Relaxed structures from a DFT study of Cd on Ga's site at the Sb core of the 90° Shockley partial in GaSb (F-43m)

They can include metastable forms and reference structures, such as a clean host or a free molecule. Learned potentials proposed many of the starting structures, and made any amorphous part.

The defect in the dipole's cell (CdGa287Sb288, charge -1), relaxed in r2SCAN:
576
Lattice="21.2393 -21.3152 0.0118 23.7565 21.3152 -0.032 0 0 17.3492" pbc="T T T"
Sb 22.113 -18.208 0.013
Ga 24.588 -17.309 0.011
Sb 24.485 -14.652 0.008
Sb 16.962 -14.648 0.008
Ga 19.472 -13.757 0.013
Ga 26.952 -13.718 0.001
Sb 11.881 -11.086 0.023
Sb 19.441 -11.092 0.009
Sb 26.922 -11.076 -0.002
Ga 21.951 -10.208 0.006
Sb 29.436 -7.559 -0.006
Sb 21.986 -7.547 0.006
Ga 24.495 -6.656 0.001
Ga 31.928 -6.689 0.015
Ga 9.304 -6.614 0.017
Ga 16.985 -6.644 0
Sb 39.224 -4.132 -0.007
Sb 9.213 -3.951 0.018
Sb 24.618 -3.995 -0.001
Sb 31.993 -4.039 0.016
Ga 4.148 -3.098 0.018
Ga 19.659 -3.108 -0.002
Sb 20.012 -0.462 -0.002
Ga 1.23 0.449 0.037
Sb 38.313 3.036 -0.013
Sb 22.854 3.101 -0.006
Sb 15.515 3.233 -0.003
Ga 25.379 4.009 -0.008
Ga 40.81 4 -0.013
Ga 17.994 4.052 -0.002
Sb 18.066 6.684 0.003
Sb 25.5 6.667 -0.004
Sb 33.079 6.655 0.043
Ga 35.623 7.533 -0.005
Ga 20.551 7.559 -0.005
Ga 28.022 7.55 0
Sb 20.576 10.204 0.002
Sb 28.062 10.215 -0.002
Ga 15.609 11.048 0.023
Ga 23.061 11.106 -0.008
Ga 30.577 11.11 0.013
Sb 23.025 13.761 -0.009
Sb 30.553 13.778 -0.004
Ga 18.063 14.553 -0.007
Ga 25.515 14.658 -0.011
Sb 25.411 17.314 -0.017
Ga 20.409 18.177 -0.01
Sb 3.773 -0.443 0.1
Ga 8.6 0.432 0.077
Ga 33.057 3.976 0.064
Sb 15.584 13.681 0.064
Ga 34.496 -3.235 0.223
Ga 14.947 0.675 0.34
Sb 35.031 -0.686 0.821
Ga 12.658 0.663 1.337
Sb 37.673 -0.686 1.947
Sb 13.23 -3.857 2.001
Sb 11.875 3.154 2.021
Sb 30.627 -11.099 2.143
Ga 13.175 -6.544 2.094
Ga 15.859 -3.045 2.14
Sb 31.12 -0.493 2.114
Sb 23.733 -0.446 2.145
Ga 26.287 0.457 2.081
Sb 26.636 3.106 2.149
Ga 7.027 4.056 2.12
Ga 14.286 4.147 2.131
Ga 9.414 7.591 2.094
Sb 18.374 -18.198 2.176
Ga 20.865 -17.297 2.181
Sb 20.747 -14.644 2.177
Sb 28.187 -14.621 2.152
Ga 15.647 -13.802 2.178
Ga 23.24 -13.757 2.173
Sb 15.648 -11.11 2.17
Sb 23.201 -11.101 2.17
Ga 33.126 -10.286 2.158
Ga 10.622 -10.154 2.195
Ga 18.172 -10.211 2.18
Ga 25.691 -10.203 2.17
Sb 33.119 -7.662 2.164
Sb 25.719 -7.551 2.168
Sb 10.635 -7.457 2.181
Sb 18.212 -7.537 2.186
Ga 20.741 -6.66 2.176
Ga 28.214 -6.67 2.159
Sb 5.456 -3.961 2.196
Sb 20.868 -3.996 2.181
Sb 28.312 -4.014 2.158
Ga 38.022 -3.301 2.183
Ga 23.397 -3.096 2.163
Ga 30.807 -3.149 2.18
Ga 7.965 -3.016 2.231
Sb 16.412 -0.431 2.241
Ga 18.904 0.444 2.198
Ga 42.526 0.468 2.151
Sb 4.591 3.103 2.169
Sb 19.147 3.099 2.169
Ga 36.915 3.84 2.159
Ga 21.644 3.997 2.165
Ga 29.208 3.965 2.153
Sb 29.294 6.645 2.161
Sb 36.877 6.558 2.153
Sb 21.763 6.652 2.165
Sb 14.351 6.756 2.166
Ga 31.829 7.54 2.217
Ga 16.846 7.558 2.172
Ga 24.26 7.56 2.164
Sb 16.854 10.189 2.187
Sb 24.304 10.22 2.165
Sb 31.861 10.227 2.187
Ga 19.333 11.075 2.174
Ga 26.808 11.119 2.164
Sb 19.297 13.717 2.177
Sb 26.788 13.781 2.161
Ga 21.766 14.631 2.163
Ga 29.294 14.691 2.168
Sb 21.66 17.283 2.156
Ga 24.125 18.193 2.152
Sb 23.785 20.852 2.167
Ga 35.602 -6.835 2.287
Ga 5.085 0.461 2.251
Sb 34.267 3.006 2.275
Sb 35.577 -4.215 2.391
Sb 7.676 -0.353 2.414
Ga 33.565 0.425 2.669
Sb 12.67 -0.378 3.868
Ga 12.081 -2.972 4.225
Ga 29.874 0.446 4.229
Ga 38.667 0.436 4.211
Ga 10.67 4.108 4.22
Sb 10.654 6.736 4.248
Sb 16.963 -14.657 4.342
Sb 24.478 -14.655 4.343
Ga 19.474 -13.766 4.343
Ga 26.956 -13.767 4.336
Sb 19.445 -11.104 4.341
Sb 26.907 -11.121 4.334
Ga 29.389 -10.251 4.318
Ga 14.392 -10.16 4.328
Ga 21.953 -10.218 4.338
Sb 21.99 -7.559 4.337
Sb 29.384 -7.62 4.328
Sb 14.41 -7.465 4.302
Ga 31.886 -6.846 4.331
Ga 24.493 -6.659 4.334
Sb 31.884 -4.23 4.329
Sb 24.612 -4.003 4.328
Ga 19.622 -3.088 4.345
Ga 27.118 -3.108 4.322
Sb 27.383 -0.453 4.297
Sb 41.241 -0.469 4.257
Ga 1.254 0.46 4.334
Sb 15.434 3.098 4.274
Sb 22.867 3.1 4.329
Sb 38.31 3.083 4.316
Sb 8.203 3.23 4.323
Ga 17.921 3.98 4.331
Ga 25.392 4.005 4.319
Ga 40.831 3.996 4.307
Sb 18.035 6.633 4.338
Sb 25.514 6.67 4.325
Ga 20.524 7.524 4.333
Ga 35.626 7.504 4.332
Ga 13.127 7.599 4.334
Ga 28.036 7.564 4.323
Sb 13.12 10.22 4.339
Sb 20.563 10.174 4.336
Sb 28.087 10.239 4.327
Ga 23.046 11.09 4.334
Ga 30.606 11.162 4.342
Sb 23.014 13.745 4.332
Sb 30.618 13.848 4.331
Ga 25.502 14.643 4.327
Sb 25.39 17.298 4.322
Ga 20.418 18.194 4.321
Sb 22.121 -18.203 4.35
Ga 24.597 -17.304 4.351
Sb 11.88 -11.107 4.354
Ga 16.957 -6.609 4.352
Ga 9.389 -6.492 4.359
Sb 39.232 -4.092 4.376
Sb 17.047 -3.936 4.361
Sb 9.415 -3.782 4.359
Ga 4.116 -3.11 4.352
Sb 3.762 -0.452 4.354
Sb 19.988 -0.442 4.418
Ga 15.154 0.428 4.389
Ga 22.537 0.45 4.35
Sb 30.434 3.065 4.353
Sb 33.086 6.6 4.404
Ga 15.625 11.018 4.372
Sb 15.613 13.64 4.417
Ga 18.063 14.579 4.356
Ga 34.297 -3.291 4.544
Ga 33.06 3.9 4.456
Ga 8.792 0.664 4.688
Sb 33.782 -0.701 5.11
Ga 11.074 0.653 5.69
Sb 31.125 -0.673 6.266
Sb 37.669 -0.511 6.442
Ga 42.497 0.451 6.428
Sb 11.817 3.142 6.368
Ga 9.427 7.575 6.438
Sb 18.353 -18.209 6.516
Ga 20.849 -17.311 6.518
Sb 20.734 -14.654 6.518
Sb 28.186 -14.612 6.52
Ga 23.23 -13.77 6.514
Ga 15.698 -13.748 6.511
Sb 15.671 -11.075 6.494
Sb 23.187 -11.114 6.511
Sb 30.631 -11.104 6.484
Ga 33.119 -10.252 6.52
Ga 10.622 -10.167 6.522
Ga 18.193 -10.2 6.507
Ga 25.677 -10.222 6.501
Sb 25.697 -7.574 6.505
Sb 33.111 -7.627 6.529
Sb 10.634 -7.469 6.522
Sb 18.229 -7.537 6.502
Ga 20.753 -6.66 6.504
Ga 28.19 -6.713 6.499
Ga 13.17 -6.553 6.492
Sb 28.251 -4.071 6.501
Sb 5.431 -3.993 6.51
Sb 20.878 -4.003 6.498
Sb 13.218 -3.861 6.481
Ga 30.741 -3.278 6.48
Ga 37.966 -3.177 6.515
Ga 23.405 -3.104 6.498
Ga 7.926 -3.043 6.506
Sb 23.745 -0.456 6.508
Ga 26.249 0.477 6.482
Sb 4.591 3.117 6.51
Sb 19.122 3.087 6.504
Sb 26.614 3.12 6.498
Ga 14.303 4.003 6.46
Ga 21.634 3.98 6.494
Ga 29.166 4.006 6.491
Ga 37.039 3.979 6.526
Ga 7.038 4.069 6.52
Sb 21.756 6.64 6.499
Sb 14.329 6.651 6.481
Sb 29.277 6.672 6.501
Sb 36.945 6.651 6.502
Ga 16.818 7.515 6.511
Ga 24.258 7.543 6.494
Ga 31.816 7.55 6.539
Sb 16.847 10.153 6.537
Sb 24.301 10.203 6.498
Sb 31.856 10.233 6.514
Ga 19.329 11.047 6.506
Ga 26.804 11.099 6.495
Sb 19.306 13.691 6.508
Sb 26.777 13.76 6.492
Ga 21.767 14.638 6.5
Ga 29.278 14.666 6.491
Sb 21.663 17.296 6.495
Ga 24.132 18.206 6.491
Sb 23.807 20.869 6.47
Ga 35.601 -6.809 6.583
Ga 15.812 -3.006 6.553
Sb 7.34 -0.429 6.611
Ga 18.674 0.447 6.578
Ga 4.862 0.457 6.558
Sb 34.515 3.061 6.634
Sb 35.57 -4.179 6.652
Sb 16.071 -0.347 6.737
Ga 35.242 0.486 6.961
Sb 11.074 -0.409 8.199
Ga 30.104 0.452 8.533
Sb 14.444 -7.516 8.639
Ga 11.713 -3 8.551
Sb 27.527 -0.456 8.587
Sb 41.387 -0.471 8.631
Ga 38.896 0.423 8.571
Sb 30.465 3.093 8.631
Ga 10.684 4.088 8.557
Sb 10.646 6.714 8.606
Ga 13.131 7.554 8.646
Sb 22.114 -18.207 8.689
Ga 24.589 -17.308 8.687
Sb 24.485 -14.652 8.683
Sb 16.966 -14.643 8.687
Ga 19.476 -13.754 8.689
Ga 26.952 -13.719 8.676
Sb 11.879 -11.098 8.695
Sb 19.44 -11.091 8.684
Sb 26.92 -11.078 8.673
Ga 14.403 -10.195 8.668
Ga 21.95 -10.209 8.68
Ga 29.412 -10.209 8.653
Sb 29.429 -7.564 8.668
Sb 21.983 -7.549 8.68
Ga 24.49 -6.659 8.676
Ga 31.922 -6.701 8.691
Ga 9.304 -6.614 8.69
Ga 16.983 -6.648 8.674
Sb 31.97 -4.051 8.691
Sb 39.21 -4.106 8.662
Sb 9.215 -3.95 8.692
Sb 17.105 -3.987 8.668
Sb 24.608 -3.999 8.674
Ga 4.152 -3.096 8.693
Ga 19.657 -3.111 8.673
Ga 27.117 -3.1 8.666
Sb 20.008 -0.464 8.673
Ga 1.24 0.452 8.709
Ga 22.52 0.452 8.654
Sb 8.266 3.11 8.658
Sb 22.851 3.099 8.668
Sb 38.34 3.054 8.687
Sb 15.515 3.233 8.672
Ga 33.073 3.91 8.746
Ga 17.995 4.05 8.675
Ga 25.374 4.009 8.665
Ga 40.836 4.01 8.669
Sb 33.09 6.608 8.695
Sb 18.066 6.681 8.681
Sb 25.497 6.667 8.669
Ga 35.624 7.518 8.672
Ga 20.552 7.554 8.67
Ga 28.018 7.552 8.672
Sb 13.126 10.179 8.656
Sb 20.579 10.198 8.676
Sb 28.061 10.216 8.67
Ga 15.611 11.04 8.7
Ga 23.063 11.104 8.667
Ga 30.574 11.115 8.679
Sb 15.587 13.674 8.744
Sb 23.028 13.759 8.666
Sb 30.553 13.781 8.666
Ga 18.057 14.569 8.663
Ga 25.518 14.657 8.663
Sb 25.417 17.313 8.657
Ga 20.405 18.179 8.663
Sb 3.78 -0.442 8.774
Ga 8.603 0.432 8.752
Ga 34.474 -3.265 8.867
Ga 14.949 0.674 9.015
Sb 34.989 -0.685 9.374
Ga 12.66 0.663 10.012
Sb 37.626 -0.657 10.622
Sb 13.23 -3.856 10.676
Sb 11.876 3.154 10.696
Sb 28.187 -14.621 10.827
Ga 23.24 -13.758 10.848
Sb 15.647 -11.111 10.847
Sb 23.199 -11.102 10.844
Sb 30.626 -11.099 10.818
Ga 33.127 -10.288 10.832
Ga 25.689 -10.205 10.845
Sb 33.116 -7.664 10.84
Sb 25.715 -7.554 10.842
Ga 28.209 -6.674 10.835
Ga 13.175 -6.544 10.767
Sb 28.304 -4.019 10.833
Ga 23.393 -3.098 10.841
Ga 15.86 -3.045 10.815
Sb 31.079 -0.496 10.769
Sb 23.721 -0.447 10.822
Ga 26.268 0.46 10.764
Ga 42.529 0.469 10.809
Sb 4.591 3.103 10.845
Sb 19.148 3.098 10.845
Sb 26.63 3.107 10.82
Ga 21.644 3.995 10.841
Ga 29.2 3.972 10.829
Ga 7.027 4.056 10.795
Ga 14.286 4.147 10.806
Sb 21.764 6.649 10.84
Sb 29.291 6.649 10.83
Sb 36.876 6.557 10.835
Sb 14.351 6.756 10.842
Ga 9.414 7.59 10.769
Ga 16.846 7.559 10.849
Ga 24.261 7.559 10.839
Sb 24.305 10.219 10.84
Sb 31.861 10.226 10.842
Ga 19.334 11.075 10.842
Ga 26.809 11.118 10.839
Sb 19.298 13.717 10.84
Sb 26.789 13.781 10.836
Ga 21.767 14.631 10.835
Ga 29.295 14.691 10.841
Sb 21.661 17.282 10.825
Ga 24.127 18.193 10.821
Sb 23.788 20.852 10.828
Sb 18.378 -18.197 10.859
Ga 20.867 -17.296 10.86
Sb 20.747 -14.643 10.853
Ga 15.647 -13.802 10.858
Ga 10.622 -10.153 10.865
Ga 18.172 -10.212 10.855
Sb 10.636 -7.457 10.853
Sb 18.211 -7.537 10.861
Ga 20.74 -6.661 10.852
Sb 5.458 -3.961 10.87
Sb 20.866 -3.998 10.857
Ga 38.005 -3.274 10.851
Ga 30.798 -3.155 10.864
Ga 7.966 -3.016 10.905
Sb 16.413 -0.431 10.917
Ga 18.905 0.443 10.876
Ga 5.087 0.461 10.926
Ga 36.915 3.839 10.854
Ga 31.829 7.538 10.863
Sb 16.854 10.19 10.867
Ga 35.593 -6.82 10.953
Sb 34.264 2.999 10.969
Sb 35.562 -4.195 11.054
Sb 7.678 -0.353 11.089
Ga 33.521 0.417 11.272
Sb 12.669 -0.378 12.544
Ga 12.081 -2.972 12.9
Sb 41.256 -0.471 12.908
Ga 38.686 0.426 12.922
Ga 29.871 0.451 12.904
Sb 15.435 3.099 12.95
Ga 10.67 4.109 12.895
Sb 10.654 6.737 12.923
Sb 22.121 -18.206 13.027
Ga 24.596 -17.306 13.027
Sb 16.961 -14.659 13.02
Sb 24.476 -14.657 13.018
Ga 19.473 -13.767 13.019
Ga 26.954 -13.769 13.011
Sb 11.88 -11.097 13.026
Sb 19.445 -11.104 13.016
Sb 26.904 -11.125 13.009
Ga 29.385 -10.256 12.993
Ga 14.393 -10.154 13.003
Ga 21.953 -10.218 13.013
Sb 21.991 -7.559 13.013
Sb 29.379 -7.626 13.002
Sb 14.412 -7.46 12.976
Ga 31.878 -6.854 13.007
Ga 24.493 -6.658 13.009
Ga 16.959 -6.606 13.027
Ga 9.389 -6.492 13.032
Sb 31.885 -4.244 13.002
Sb 39.234 -4.102 13.028
Sb 24.615 -4.002 13.004
Sb 17.048 -3.934 13.036
Sb 9.415 -3.783 13.034
Ga 4.115 -3.112 13.026
Ga 19.623 -3.087 13.022
Ga 27.121 -3.105 13
Sb 3.759 -0.454 13.027
Sb 27.382 -0.45 12.969
Ga 1.25 0.457 13.004
Ga 22.54 0.45 13.033
Sb 22.868 3.101 13.006
Sb 30.428 3.075 13.021
Sb 38.294 3.074 13.015
Sb 8.203 3.23 12.998
Ga 17.922 3.981 13.007
Ga 25.394 4.005 12.995
Ga 40.815 3.991 12.988
Sb 18.035 6.634 13.014
Sb 25.516 6.67 13
Ga 20.525 7.525 13.007
Ga 35.624 7.518 13.009
Ga 13.127 7.601 13.009
Ga 28.039 7.565 12.998
Sb 13.118 10.223 13.015
Sb 20.562 10.176 13.008
Sb 28.088 10.239 13.001
Ga 15.618 11.037 13.045
Ga 23.046 11.09 13.008
Ga 30.609 11.157 13.009
Sb 23.013 13.745 13.005
Sb 30.62 13.844 13.002
Ga 18.062 14.576 13.015
Ga 25.502 14.643 13.001
Sb 25.389 17.298 12.994
Ga 20.417 18.192 12.987
Sb 19.991 -0.441 13.097
Ga 15.154 0.428 13.065
Ga 33.034 3.964 13.116
Sb 33.072 6.643 13.054
Sb 15.602 13.662 13.092
Ga 34.283 -3.265 13.199
Ga 8.79 0.664 13.364
Sb 33.825 -0.688 13.687
Ga 11.072 0.653 14.366
Sb 31.174 -0.677 14.897
Sb 11.817 3.142 15.043
Sb 37.723 -0.582 15.114
Ga 42.493 0.444 15.099
Ga 14.303 4.004 15.134
Ga 9.427 7.577 15.113
Sb 23.805 20.867 15.141
Sb 18.346 -18.215 15.191
Ga 20.843 -17.315 15.193
Sb 20.732 -14.657 15.192
Sb 28.186 -14.611 15.195
Ga 23.228 -13.771 15.189
Ga 15.702 -13.73 15.185
Sb 15.678 -11.061 15.168
Sb 23.187 -11.114 15.186
Sb 30.633 -11.102 15.159
Ga 10.622 -10.161 15.197
Ga 18.198 -10.192 15.182
Ga 25.677 -10.221 15.176
Ga 33.12 -10.245 15.195
Sb 25.699 -7.572 15.18
Sb 33.115 -7.62 15.204
Sb 10.634 -7.465 15.197
Sb 18.234 -7.531 15.177
Ga 20.758 -6.656 15.18
Ga 28.193 -6.71 15.174
Ga 13.17 -6.549 15.167
Sb 28.264 -4.068 15.175
Sb 5.429 -3.997 15.184
Sb 20.884 -3.999 15.174
Sb 13.218 -3.858 15.156
Ga 30.755 -3.269 15.151
Ga 38.01 -3.203 15.185
Ga 23.411 -3.101 15.175
Ga 7.924 -3.045 15.181
Ga 15.812 -3.004 15.229
Sb 23.759 -0.454 15.188
Ga 4.856 0.455 15.233
Ga 26.268 0.475 15.167
Sb 4.592 3.116 15.185
Sb 19.124 3.089 15.179
Sb 26.617 3.121 15.174
Ga 21.636 3.983 15.17
Ga 29.168 4.008 15.167
Ga 36.979 4.01 15.197
Ga 7.038 4.069 15.195
Sb 21.758 6.643 15.174
Sb 14.329 6.652 15.156
Sb 29.279 6.674 15.177
Sb 36.953 6.679 15.176
Ga 16.816 7.522 15.183
Ga 24.261 7.544 15.169
Ga 31.814 7.563 15.214
Sb 16.843 10.162 15.207
Sb 24.301 10.205 15.173
Sb 31.855 10.242 15.188
Ga 19.328 11.05 15.177
Ga 26.806 11.098 15.171
Sb 19.303 13.692 15.175
Sb 26.776 13.76 15.167
Ga 21.764 14.639 15.172
Ga 29.279 14.661 15.165
Sb 21.66 17.296 15.165
Ga 24.129 18.205 15.164
Ga 35.595 -6.765 15.26
Sb 35.575 -4.136 15.324
Sb 7.336 -0.43 15.286
Ga 18.675 0.448 15.255
Sb 34.43 3.2 15.279
Sb 16.072 -0.346 15.412
Cd 35.255 0.602 15.699
Sb 11.072 -0.409 16.874
Ga 11.712 -3.001 17.226
Ga 30.176 0.445 17.187
Ga 38.915 0.401 17.219
Ga 10.684 4.088 17.231
Ga 14.405 -10.188 17.343
Ga 29.414 -10.204 17.327
Sb 14.446 -7.511 17.314
Sb 17.107 -3.984 17.342
Ga 27.13 -3.093 17.338
Sb 27.574 -0.453 17.264
Sb 41.406 -0.473 17.318
Ga 22.526 0.453 17.329
Sb 8.266 3.109 17.332
Sb 30.474 3.099 17.305
Sb 10.646 6.714 17.28
Ga 13.131 7.556 17.321
Sb 13.125 10.182 17.331
